First-principles data

NbYS4 (P2/c, No. 13) | vdW-DF2 | calculated lowest direct bandgap: 0.984 eV
CaBaAs2 (P-6m2, No. 187) | LC-ωPBE | calculated lowest direct bandgap: 5.507 eV
AlB2P2Sb (P3m1, No. 156) | sX-LDA | calculated lowest direct bandgap: 0.926 eV
PdV2BaO8 (P-3, No. 147), biaxially strained by -2% in the (11-20) plane | DFT (PBEsol) | calculated lowest direct bandgap: 1.866 eV
TiS2 (P6_3mc, No. 186), biaxially strained by +0.8% in the (0001) plane | OFR2 | calculated lowest direct bandgap: 0.553 eV
Zn4Mg2S5Se (P3m1, No. 156) | hybrid DFT (HSE06) | calculated lowest direct bandgap: 2.867 eV
SnSrNa2Cl6 (R3, No. 146) | B3LYP+SOC | calculated lowest direct bandgap: 5.072 eV | G_Hill: 8.63 GPa | aggregate Young's modulus Y (VRH): 22.73 GPa | C11: 32.26 GPa | C12: 16.48 GPa | C13: 15.27 GPa
ZrCuY3S7 (P6_3mc, No. 186) | hybrid DFT (HSE06) | calculated lowest direct bandgap: 2.645 eV
Cd2Zn3S2Te3 (R3m) | r2SCANh+SOC | calculated lowest direct bandgap: 0.732 eV
Ti2CN4 (P-3m1) | QSGW | calculated lowest direct bandgap: 2.891 eV
SnHg2SiP4 (I-4, No. 82) | hybrid DFT (HSE06) | calculated lowest direct bandgap: 1.207 eV | harmonic mean of the directional hole effective masses: 0.225 mₑ
Be3Hg2S5 (R3m, No. 160) | r2SCAN+D4 | calculated lowest direct bandgap: 1.205 eV
Mg2GaBiO6 (R3) | hybrid DFT (HSE06) | calculated lowest direct bandgap: 2.968 eV | harmonic mean of the directional hole effective masses: 1.734 mₑ
MgC2 (C2/m, No. 12) | hybrid DFT (HSE06) | calculated lowest direct bandgap: 4.656 eV
ScAuTe2 (R3m) | DFT (r2SCAN) (remark: doubtful: the gap is so narrow that the bands may be crossed or inverted) | calculated lowest direct bandgap: 0.952 eV
Ba6S5Te (C2/m, No. 12), sheared by +6.75% between the [001] and [010] axes | GLLB-SC | calculated lowest direct bandgap: 3.993 eV